{"formula": "RbMgN3O6", "sg": "R3", "case": "at the lattice parameters of CsMgN3O6", "xc": "DFT (r2SCAN)", "calculated smallest direct gap [eV]": 3.176}
{"formula": "HgBe5S3Se3", "sg": "P3m1", "xc": "hybrid DFT (HSE06)", "lowest zone-centre optic mode frequency (negative when imaginary) [cm⁻¹]": 32.43}
{"formula": "TaMoRu3Ag3", "sg": "P-6m2", "case": "at the lattice parameters of TaMoRu3Pt3", "xc": "r2SCAN+D3(BJ)", "electronic density of states near the Fermi level (within about 0.2 eV) [states/eV per atom]": 0.756}
{"formula": "ZnGeSe2", "sg": "P3m1", "xc": "rev-vdW-DF2", "hole effective mass (harmonic mean over directions) [m_e]": 0.548, "G_Hill [GPa]": 24.60, "Young's modulus (Voigt–Reuss–Hill average) [GPa]": 63.17, "elastic tensor component C11 [GPa]": 95.03, "elastic tensor component C12 [GPa]": 33.23}
{"formula": "MgScCo4", "sg": "F-43m", "xc": "DFT (PBEsol)", "net magnetic moment μ [μB per atom]": 0.7}
{"formula": "MgCdSSe", "sg": "P3m1", "xc": "DFT (r2SCAN)", "calculated smallest direct gap [eV]": 1.960}
{"formula": "NaAlP2SeS5", "sg": "P1", "xc": "HSE06+D3", "crystal density [g/cm^3]": 2.686, "average nearest-neighbor distance [Å]": 2.159, "cell length a [Å]": 6.076, "b-axis length [Å]": 6.128, "cell length c [Å]": 6.977, "average Se nearest-neighbor distance [Å]": 2.184}
{"formula": "Pb5SnS4Se2", "sg": "P-3m1", "xc": "hybrid DFT (HSE06)", "formation energy [eV/atom]": -0.5}
{"formula": "Bi2ScInO", "sg": "P4/mmm", "xc": "DFT (PBEsol)", "cell volume per atom [Å^3/atom]": 23}
{"formula": "RhCu4", "sg": "C2/m", "xc": "DFT (PBEsol)", "electronic density of states near the Fermi level (within about 0.4 eV) [states/eV per atom]": 0.595, "max. Γ phonon freq. (computed cell) [cm⁻¹]": 275.8}
{"formula": "Rb2LiAlH6", "sg": "P-3m1", "xc": "TASK", "hole effective mass (harmonic mean over directions) [m_e]": 1.309}
{"formula": "HfCu4Zn", "sg": "F-43m", "xc": "hybrid DFT (HSE06)", "lowest zone-centre optic mode frequency (negative when imaginary) [cm⁻¹]": 96.76}
{"formula": "α-NSe", "xc": "HSE06+D3(BJ)", "remark": "without LO-TO splitting", "highest-frequency Γ mode without LO–TO splitting [cm⁻¹]": 852}
{"formula": "Al5P3O3", "sg": "Pmm2", "xc": "DFT (PBEsol)", "lowest zone-centre optic mode frequency (negative when imaginary) [cm⁻¹]": 86.11}
{"formula": "Ba2Bi2S5", "sg": "C2/m", "xc": "PET-OMAD-S (machine-learned potential)", "G_Hill [GPa]": 18.50, "Young's modulus (Voigt–Reuss–Hill average) [GPa]": 49.36, "isotropic Poisson ratio (VRH)": 0.334, "longitudinal wave velocity of the polycrystalline aggregate [km s⁻¹]": 3.734, "polycrystalline shear wave velocity [km s⁻¹]": 1.863, "θD^el [K]": 201.3}
{"formula": "ZnLi3", "sg": "Pm-3m", "case": "at the lattice parameters of ZnAg3", "xc": "DFT (PBEsol)", "remark": "without LO-TO splitting", "highest-frequency Γ mode without LO–TO splitting [cm⁻¹]": 412}
{"formula": "Pd3Pt3Cu2", "sg": "Immm", "xc": "hybrid DFT (HSE06)", "calculated energy gap [eV]": 0.0}
{"formula": "Ga2AlAs3", "sg": "F222", "xc": "DFT (r2SCAN)", "electronic density of states near the Fermi level (within about 0.4 eV) [states/eV per atom]": 0.317, "max. Γ phonon freq. (computed cell) [cm⁻¹]": 298.1}
{"formula": "ordered InP0.75Sb0.25", "sg": "R3m", "xc": "DFT (PBEsol)", "lowest zone-centre optic mode frequency (negative when imaginary) [cm⁻¹]": 30.87}
{"formula": "Co4ZrTaSi4", "sg": "Cmmm", "xc": "DFT (r2SCAN)", "cell length a [Å]": 5.167, "b-axis length [Å]": 9.620, "cell length c [Å]": 5.168, "crystal density [g/cm^3]": 8.019, "average nearest-neighbor distance [Å]": 2.333, "shortest Ta–X distance (X in the first shell) [Å]": 2.830}
{"formula": "antiperovskite Mg3NBi", "xc": "GLLB-SC", "calculated smallest direct gap [eV]": 1.985}
{"formula": "TaAu5", "sg": "C2/m", "case": "+3% biaxial strain in the (001) plane", "xc": "CHGNet 0.3.0 (machine-learned potential)", "E_strain [meV/atom]": 4.690, "average in-plane stress (tensile positive) [GPa]": 0.839}
{"formula": "ordered Pt3In0.5Al0.5", "sg": "P4/mmm", "xc": "hybrid DFT (HSE06)", "lowest zone-centre optic mode frequency (negative when imaginary) [cm⁻¹]": 73.61}
{"formula": "NH4At", "sg": "Imm2", "case": "-1% biaxial strain in the (001) plane", "xc": "PET-MAD-S 1.6 (machine-learned potential)", "E_strain [meV/atom]": 0.192, "average in-plane stress (tensile positive) [GPa]": -0.174}